| compound | space group | system | theory | remark | result |
|---|---|---|---|---|---|
| m-HfO2 | - | complex of W on the Hf site and Mg on the Hf site (WHf–MgHf), charge 0, atom: W with 7 O at 1.82 to 2.22 Å, part of the defect | HSE06 ΔSCF on r2SCAN geometries | such values missed their lab check, which had only other elements | core-level W 4f binding-energy shift (relative to W on Hf's site at charge +2) -0.57 eV |
| a-HfO2-coated WSe2 monolayer | - | W atom (bonded to 1 H at 2.03 Å and 5 Se at 2.49 to 2.53 Å; bonded to the added H; 3.1 Å into the monolayer WSe2 from the other interface) at a Se vacancy with added 2 H (charge +2; 1.3 Å into the monolayer WSe2 from the interface) in a stack | PBEsol ΔSCF on HSE06+D3(BJ) geometries | atoms' shifts narrowly missed their lab check; one small model of the interface | core-level W 4f binding-energy shift (relative to the same atom without the defect) 0.56 eV; initial-state part of the W 4f shift (relative to the same atom without the defect) 0.63 eV; final-state (screening) part of the W 4f shift (relative to the same atom without the defect) -0.07 eV |
| 2H-WSe2 | P63/mmc, hexagonal | complex of Re on the W site and N on the Se site (ReW–NSe), 2H polytype, at the measured lattice, charge 0, atom: W with 1 N at 2.02 Å and 5 Se at 2.54 to 2.55 Å, 2.0 Å from the defect | HSE06 ΔSCF on r2SCAN geometries | such values missed their lab check, which had only other elements | core-level W 4f binding-energy shift (relative to the perfect crystal) 0.19 eV |
| orthorhombic Hf0.5Zr0.5O2 MIM structure (W(001) electrodes, O excess of 6.0 atoms/nm²) | - | W atom (bonded to 2 O at 2.08 to 2.11 Å and 8 W at 2.74 to 3.40 Å; 2.4 Å from the defect's centre; in the electrode's outer plane that the polarization points towards) at an O vacancy (2.1 Å into the orthorhombic Hf0.5Zr0.5O2 from the electrode's outer plane that the polarization points towards) in a stack | LAK ΔSCF on r2SCAN geometries | atoms' shifts narrowly missed their lab check; one small model of the interface; the stack has a lower, rebuilt form | core-level W 4f binding-energy shift (relative to the same atom without the defect) -0.17 eV |
| ordered Hf0.5Zr0.5O2 | Pc, monoclinic | complex of an O monovacancy and W on the Hf site (VO–WHf), polar orthorhombic phase, Hf and Zr in alternate (001) planes, charge -2, on the O site with 2 Zr at 2.04 to 2.16 Å and 1 Hf at 2.13 Å, atom: W with 5 O at 2.04 to 2.36 Å and 1 Zr at 2.70 Å, part of the defect | HSE06 ΔSCF on r2SCAN geometries | such values missed their lab check, which had only other elements | core-level W 4f binding-energy shift (relative to W on Hf's site at charge +2) -6.01 eV |